Computed values

When Ca$_{2}$YRh (Amm2, #38) is calculated with r²SCAN+rVV10, the volume-normalised absorption cross-section of a small spherical particle in water over 400–700 nm is 31 μm²/μm³ and the volume-normalised absorption cross-section of a small spherical particle in water over 700–1350 nm is 6.7 μm²/μm³.